| formula | space group | functional | result |
|---|---|---|---|
| LiTl₃Co₂Cl₈ | P3̄m1 | r2SCAN+U+rVV10 | Bader volume averaged over Li sites 3.6 Å^3; Bader volume averaged over Tl sites 31.5 Å^3; Bader volume averaged over Co sites 12.4 Å^3; Bader volume averaged over Cl sites 30.5 Å^3 |
| Ru₂ZnSi | Fm3̄m | r2SCAN | Bader volume averaged over Ru sites 15.4 Å^3; Bader volume averaged over Zn sites 9.5 Å^3; Bader volume averaged over Si sites 10.6 Å^3 |
| PtSb | P21/m | r2SCAN | Bader volume averaged over Pt sites 20.8 Å^3; Bader volume averaged over Sb sites 19.3 Å^3 |
| InSbSe₄ | P2/m | r2SCAN+rVV10 | Bader volume averaged over In sites 16.4 Å^3; Bader volume averaged over Sb sites 18.3 Å^3; Bader volume averaged over Se sites 30.3 Å^3 |
| Mg₁₆Al₁₂S | R3m | r2SCAN | Bader volume averaged over Mg sites 8.1 Å^3; Bader volume averaged over Al sites 34.5 Å^3; Bader volume averaged over S sites 28.2 Å^3 |
| Sr5In4Al | P4/mmm | r2SCAN | Bader volume averaged over Sr sites 21.8 Å^3; Bader volume averaged over In sites 44.5 Å^3; Bader volume averaged over Al sites 41.5 Å^3 |
| MgPd₇Se₂ | I4/mmm | r2SCAN | Bader volume averaged over Mg sites 5.5 Å^3; Bader volume averaged over Pd sites 18.1 Å^3; Bader volume averaged over Se sites 16.9 Å^3 |
| RbPb₂NpCl₈ | P2/m | r2SCAN+U | Bader volume averaged over Rb sites 27.9 Å^3; Bader volume averaged over Pb sites 25.7 Å^3; Bader volume averaged over Np sites 21.4 Å^3; Bader volume averaged over Cl sites 35.9 Å^3 |